Crystal, Space group, Case, Functional, Result
SnZn4Se5, I-4m2, -, MS2, directionally averaged hole effective mass (harmonic mean) 0.893 m0
Sn2WMoSe8, P3m1, same cell size and shape as Sn2WMoS8, DFT-HSE06, calculated electronic band gap 0.00 eV
Ca2SnPbAsP, P4mm, +2% biaxial strain in the (001) plane, DFT-r2SCAN, out-of-plane strain normal to (001) -0.785 %
La2Si2O7, C2/m, -, SevenNet-l3i5+D3(BJ) (machine-learned potential), lowest ω_opt(Γ) (< 0 if imaginary) 48.94 cm^-1
Sr2In6Ge, P-3m1, -, DFT-r2SCAN, C33 63.50 GPa; C44 19.04 GPa; ν_H 0.315; polycrystalline longitudinal sound velocity 3.256 km/s; S-wave velocity of the polycrystalline material 1.693 km/s; Debye temperature (elastic) 186.5 K
CuSb, P21/m, under 4 GPa, DFT-r2SCAN, cell volume per atom 17.9 Å3/atom
KH2PO3S, Cm, under biaxial strain of +3% in the (001) plane, DFT (LDA), directionally averaged hole effective mass (harmonic mean) 7.146 m0
Sr2CrTaO6, Fm-3m, spins alternating (111) planes, DFT-HSE06, magnetic moment per atom 0.00 μ_B/atom
CrFeIr2, P2/m, -, DFT-PBEsol, cell volume per atom 12.4 Å3/atom
Au2ZnGa3, Pn-3m, -, MACE-MPA-0 (machine-learned potential), lowest ω_opt(Γ) (< 0 if imaginary) 46.35 cm^-1
Ga6NP5, P3m1, under biaxial strain of -1% in the (0001) plane, DFT-PBEsol, cell volume per atom 18.3 Å3/atom
Ti2Cl3Br3, Amm2, -1.5% biaxial strain in the (010) plane, r²SCAN+D3(BJ), cell volume per atom 25.3 Å3/atom